Computed values

When CsLaAl2Ge2 (Pmm2) (+2.4% biaxial strain in the (001) plane) is calculated with DFT-PBE (remark: doubtful), the strain energy is 7.592 meV atom⁻¹.
When MnZnO2 (P3m1) (+1.6% uniaxial strain along [1-100]) is calculated with MACE-MPA-0 (machine-learned potential) (remark: not the ground state), the strain energy is 0.894 meV atom⁻¹ and the uniaxial stress σ (positive in tension) is 1.361 GPa.
When In3 Ni2 (P-3m1, No. 164) (+2% biaxial strain in the (0001) plane, other dimensions held) is calculated with DFT (LDA) (remark: doubtful), the strain energy is 11.59 meV atom⁻¹.
When Mg5ZnO6 (C2/m) (+2% biaxial strain in the (001) plane, other dimensions held) is calculated with rigid-ion Morse (force field), the strain energy is 9.206 meV atom⁻¹ and the mean in-plane stress (negative in compression) is 7.425 GPa.
When YZr2Ni3Al3 (Imm2) (+2.4% biaxial strain in the (001) plane, other dimensions held) is calculated with DFT-PBE (remark: doubtful), the strain energy is 15.62 meV atom⁻¹.
We ran MACE-MPA-0 (machine-learned potential) on Cl1 I2 K3 (P-3m1, No. 164) (+2.4% biaxial strain in the (11-20) plane, other dimensions held) and found that its strain energy is 4.132 meV atom⁻¹ and its mean in-plane stress (negative in compression) is 0.636 GPa.
We ran PET-MAD-S 1.6 (machine-learned potential) on Hf2 O8 Ti1 Zr1 (Pm, No. 6) (-1.6% uniaxial strain along [010]) and found that its strain energy is 1.933 meV atom⁻¹ and its uniaxial stress σ (positive in tension) is -3.439 GPa.
When Ba3 O9 Ti2 Zr1 (P4mm, No. 99) (+1% uniaxial strain along [100]) is calculated with rigid-ion Morse (force field) (remark: doubtful), the strain energy is 0.912 meV atom⁻¹ and the uniaxial stress σ (positive in tension) is 2.121 GPa.
We ran DFT-PBE on Ga5As2Sb3 (R3m) (+3% uniaxial strain along [0001]) and found that its strain energy is 6.895 meV atom⁻¹ and its uniaxial stress σ (positive in tension) is 2.738 GPa.
When MgZn6O7 (C2/m) (-2.4% uniaxial strain along [010]) is calculated with MACE-MPA-0+D3(BJ) (machine-learned potential), the strain energy is 3.991 meV atom⁻¹ and the uniaxial stress σ (positive in tension) is -5.406 GPa.
When a freestanding sheet of Co1 Nb1 Te2 (+2% biaxial strain in its plane) is calculated with DFT (r2SCAN), the strain energy is 8.751 meV atom⁻¹ and the mean in-plane 2D stress (positive = tensile) is 2.082 N/m.
When aluminum nitride (-2.4% biaxial strain in the (0001) plane) is calculated with PBEsol+D3(BJ), the strain energy is 18.19 meV atom⁻¹ and the mean in-plane stress (negative in compression) is -12.17 GPa.
We ran DFT-PBE on C2 Si1 Ta1 (P3m1, No. 156) (+1% biaxial strain in the (0001) plane) and found that its strain energy is 2.633 meV atom⁻¹ and its mean in-plane stress (negative in compression) is 3.884 GPa.
We ran DFT-PBEsol on Ga2 In1 N3 (P6_3mc, No. 186) (+2% uniaxial strain along [11-20]) and found that its strain energy is 3.110 meV atom⁻¹ and its uniaxial stress σ (positive in tension) is 4.164 GPa.
When silica (C2/c, No. 15) (-0.75% biaxial strain in the (001) plane) is calculated with PBE+D3, the strain energy is 0.710 meV atom⁻¹ and the mean in-plane stress (negative in compression) is -0.606 GPa.
We ran MACE-MPA-0+D3(BJ) (machine-learned potential) on CdBiO2Cl (P21/m) (-0.5% uniaxial strain along [001]) and found that its strain energy is 0.113 meV atom⁻¹ and its uniaxial stress σ (positive in tension) is -0.381 GPa.
We ran MACE-MPA-0 (machine-learned potential) on Ta1 Ti1 (Cmmm, No. 65) (-1.5% uniaxial strain along [100]) and found that its strain energy is 0.096 meV atom⁻¹ and its uniaxial stress σ (positive in tension) is -0.163 GPa.
When O10 Ta3 V1 (Pm, No. 6) (+2% uniaxial strain along [100]) is calculated with DFT (r2SCAN), the strain energy is 3.395 meV atom⁻¹ and the uniaxial stress σ (positive in tension) is 4.034 GPa.
When Mo1 O6 W1 (P4mm, No. 99) (-2.4% uniaxial strain along [110]) is calculated with DFT-PBE, the strain energy is 10.59 meV atom⁻¹ and the uniaxial stress σ (positive in tension) is -9.741 GPa.
We ran DFT-PBE on cubic ceria (+2% uniaxial strain along [110]) and found that its strain energy is 2.416 meV atom⁻¹ and its uniaxial stress σ (positive in tension) is 2.888 GPa.
We ran MACE-MPA-0 (machine-learned potential) on Ni4Zn (R-3m) (-2.4% uniaxial strain along [0001], other dimensions held) and found that its strain energy is 7.169 meV atom⁻¹ and its uniaxial stress σ (positive in tension) is -8.679 GPa.
We ran SevenNet-0 (machine-learned potential) on Ge3Si3N8 (R-3m) (+1.5% biaxial strain in the (0001) plane) and found that its strain energy is 8.322 meV atom⁻¹ and its mean in-plane stress (negative in compression) is 9.213 GPa.
When Ni1 Pt1 Si4 Zr2 (Pm, No. 6) (+2% biaxial strain in the (001) plane, other dimensions held) is calculated with PET-OMat-S (machine-learned potential), the strain energy is 11.95 meV atom⁻¹ and the mean in-plane stress (negative in compression) is 5.876 GPa.
We ran GFN1-xTB (tight binding) on zinc-blende boron phosphide (+1.6% biaxial strain in the (001) plane) and found that its strain energy is 6.316 meV atom⁻¹ and its mean in-plane stress (negative in compression) is 5.163 GPa.